First-principles data

Crystal & Symmetry & Case & Functional & Result & experiment \\
\hline
La2MoO6 & P-3 & - & r²SCAN & shear modulus 60 GPa; elastic modulus 157 GPa & - \\
ε-FeSi & P213 & - & r²SCAN & volumetric mass density 6.35 g cm⁻³; decomposition energy (negative if stable) -18 meV atom⁻¹; energy of cohesion 4.94 eV/atom; DOS(EF) 0.33 per eV per atom & density = 6.1 g/cm³ (300 K) \\
GeV3OS4 & P2 & - & r2SCAN+rVV10 & net magnetic moment μ 0.00 μB per atom & - \\
VMoC & R-3m & - & r²SCAN & ΔHf -0.24 eV/atom & - \\
Sn4GeS10 & R-3m & - & r2SCAN+rVV10 & volumetric mass density 3.28 g cm⁻³; decomposition energy (negative if stable) 135 meV atom⁻¹; energy of cohesion 3.61 eV/atom & - \\
Bi2RuO5(O2) & P-1 & - & r2SCAN+rVV10 & net magnetic moment μ 0.10 μB per atom & - \\
V8WGe & I41/a & (210)-oriented surface & r²SCAN & γ_surf 2.63 J/m2 & - \\
Bi4Ni3S9 & C2/m & - & r2SCAN+rVV10 & volumetric mass density 6.50 g cm⁻³; energy of cohesion 3.71 eV/atom & - \\
TaFeRuSi & F-43m & - & r²SCAN & mean atomic volume 13.5 Å^3/atom & - \\
Li3BaHoO4 & P21/m & - & r²SCAN & ΔHf -2.65 eV/atom & - \\
Ca3IrO6 & P21/c & - & HSE06 & maximum local moment m_max 1.26 μ_B; saturation magnetic polarisation Js 0.00 T; lowest energy among non-FM spin configurations, referenced to FM -18 meV per magnetic atom & - \\
Tl2Sb4S & P-3m1 & - & r2SCAN+rVV10 & net magnetic moment μ 0.00 μB per atom & - \\
B-phase VO2 & - & - & r2SCAN+rVV10 & volumetric mass density 4.11 g cm⁻³; energy of cohesion 6.22 eV/atom; DOS(EF) 0.33 per eV per atom & density = 4.05 g/cm³ (VO2(B)); VO2 (P21/c): cohesive energy = 5.96 eV per atom (heats of formation) \\
Cs2PbCdO4 & I-4 & - & r²SCAN & ΔHf -1.28 eV/atom & - \\
Li4AsN3 & Ibca & - & r²SCAN & mean atomic volume 9.4 Å^3/atom & - \\
Ti4Co2Pd3Sn4 & P42/nmc & - & r²SCAN & ΔHf -0.52 eV/atom & - \\